At the HISS level, the scandium nickel phosphide Sc2Ni12P7 (space group P-6) shows an electronic DOS in a window of about ±0.4 eV centered on the Fermi energy of 0.338 states/eV per atom.
At the PBEsol level, the (010) facet of Ta3Mo2Rh intermetallic (space group Cmmm) (20.1 Å thick film) shows a computed energy gap of 0.00 eV.
At the PBEsol level, Co substituting for Pd in MnP-type PdSi (space group Pnma) (1 in 16) shows an electronic DOS in a window of about ±0.4 eV centered on the Fermi energy of 0.273 states/eV per atom.
At the r²SCAN+D3(BJ) level, ordered Cd0.5Zn0.5O (space group Cmc2_1) shows a formation energy of -1.39 eV per atom.
When undoped Cu2ZnGeSe4 (phase not stated) is measured, the band gap is 1.57 eV (300 K, direct, average or recommended value). According to HSE06, an Al-on-Ge substitution (Al_Ge) in stannite Cu2ZnGeSe4 (1 in every 4 substituted) (remark: doubtful) has a computed widest DOS gap near the Fermi level E_F of 0.885 eV.
At the revPBE0 level, ordered Mg0.2Zn0.5Hg0.3S0.6Se0.4 (space group C2) (remark: doubtful: it includes the strain energy of another functional's geometry) shows an alloy formation enthalpy from the I-4m2 parent compounds MgZn4S3Se2 and MgHg4S3Se2 of 2.836 meV/atom.
According to PBEsol, a neutral Te-on-Se antisite (next to 3 Mo) in a sheet of WMo2Se3Te3 (27-atom cell, from the pure elements) has a formation energy of 0.65 eV.
At the HSE06 level, the (110) ordered NiGa0.8Al0.2 surface (space group P4/mmm) (8.2 Å thick film) shows a computed energy gap of 0.00 eV.
According to BLYP, the (100) facet of molybdenum chromium carbide Mo3CrC4 (space group Imm2) (5.7 Å thick film) (remark: doubtful: it includes the strain energy of another functional's geometry) has a specific surface energy of 2.75 J m-2.
At the r2SCAN level, a (001) film of Ru2Co3 (about 13 Å thick ({110} on the underlying cubic axes), with Ir for the outermost Ru) (remark: doubtful) shows a workfunction of 4.91 eV.
At the MACE-MPA-0 (machine-learned potential) level, a Hg-on-Ag substitution (Hg_Ag) (site 2 of 2) in scandium palladium silver oxide Sc3PdAg3O8 (space group C2/m) (1 in every 6 substituted) shows a substitutional energy of 0.08 eV.
According to r²SCAN+SOC, a Tl-on-In substitution (Tl_In) (site 1 of 2) in Ti2In5 intermetallic (space group P4/mbm) (1 in every 20 substituted) (remark: doubtful: it includes the strain energy of another functional's geometry) has a substitutional energy of 0.46 eV.
At the r²SCAN+SOC level, Cs substituting for Rb in RbMo3S3 (space group P63/m) (1 in 4) shows a substitutional energy of -0.08 eV.
At the HSE06 level, an In-on-Sn substitution (In_Sn) (site 2 of 3) in tin telluride Sn5Te7 (space group P-3m1) (1 in every 15 substituted) shows an electronic DOS in a window of about ±0.4 eV centered on the Fermi energy of 0.406 states/eV per atom.
According to HISS, the (101) ordered In0.5Ga0.5Te surface (space group I4/mcm) (5.2 Å thick film) has an ionization energy of 5.01 eV.
According to PET-OMAD-S (machine-learned potential), the (10-11) facet of Pt2PdIn4 intermetallic (space group R-3m) (7.2 Å thick film) has a specific surface energy of 0.81 J m-2.
At the r²SCAN+SOC level, the (10-11) facet of RuNi2Cu2 intermetallic (space group R-3m) (8.8 Å thick film) shows an electronic DOS in a window of about ±0.2 eV centered on the Fermi energy of 1.101 states/eV per atom.
At the r2SCAN level, an Ag-on-Pt substitution (Ag_Pt) (next to 3 Co, 7 Ni and 2 Pt) in Co2Pt3Ni4 intermetallic (space group C2/m) (1 in every 12 substituted) shows an a-axis lattice constant of 11.04 Å, a length of lattice vector b of 3.595 Å, a cell length c of 5.909 Å, a mean dopant–neighbour distance over the 12 closest atoms of 2.639 Å and a relative variation of the volume per atom of 0.321 %.
According to r²SCAN+D3(BJ), a neutral vacant Al site (Va_Al) (site 2 of 2) in barium aluminum oxide BaAl4O7 (space group C2/c) (relative to the pure elements, supercell of 48 atoms) has a formation energy of 13.65 eV.
According to HSE06, the (110) surface of Pt4Cu (space group I4/m) (4.3 Å film) has a workfunction of 5.53 eV.
At the PBEsol+DMFT level, a S-on-N substitution (S_N) (site 3 of 7) in V2W6CN7 (space group P3m1) (doped with 14.3% sulfur) shows a largest persistent d-electron local moment in the paramagnet of 0.216 μ_B and a largest instantaneous d-shell magnetic moment of 1.734 μ_B.
According to r2SCAN, Cu2GeSeS2 (space group Cc) has a formation energy of -0.37 eV per atom.
According to PBEsol, Zr2ZnIn intermetallic (space group I4/mmm) has a minimum optical phonon frequency ω_min at the Γ point (imaginary modes negative) of 132.2 1/cm.
According to r²SCAN+rVV10, Ir4Al2InSn3 (space group Pm) has a computed energy gap of 0.00 eV.
At the r2SCAN level, a neutral vacant Zn site (Va_Zn) in Pd3CuZn intermetallic (space group Cmcm) (simulation box of 30 atoms) shows an average outward breathing displacement of the defect's nearest neighbours of -0.043 Å and a maximum host-atom displacement of 0.070 Å.
At the AM05 level, CdSnAsSb (space group I212121) shows a V/N of 31.4 Å^3/atom.
According to r2SCAN, ordered BeHg0.5Zn1.5Te3 (space group Cm) has a computed widest DOS gap near the Fermi level E_F of 1.490 eV and a computed HOMO-LUMO energy gap ΔE_HL of 1.490 eV.
According to r2SCAN, the (100) facet of copper aluminum silicide Cu5Al2Si (space group I4/mmm) (3.8 Å thick film) has a specific surface energy of 1.41 J m-2.
According to MACE-MPA-0 (machine-learned potential), YCo3Ir2 intermetallic (space group P6/mmm) has an elastic stiffness constant C44 of 67.58 GPa, a frequency of the highest optical mode at Γ in the computed cell of 237.8 1/cm, an isotropic Poisson ratio (VRH) of 0.307, a longitudinal sound velocity v_l (polycrystalline) of 4.689 km/s, a v_t (polycrystal) of 2.472 km/s and an elastic Debye temperature θ_D of 330.3 K.
At the PBEsol level, the (11-20) facet of chromium aluminum carbide Cr2AlC (space group R-3m) (7.0 Å thick film) shows a specific surface energy of 2.86 J m-2.
At the r2SCAN level, a S-on-I substitution (S_I) in BaH4O2I2 (space group C2/c) (1 in every 8 substituted) shows a substitutional energy of 2.39 eV.
At the PBEsol level, the (10-11) facet of LaY4Al2 intermetallic (space group R-3m) (13.5 Å thick film) shows an electronic DOS in a window of about ±0.2 eV centered on the Fermi energy of 1.478 states/eV per atom.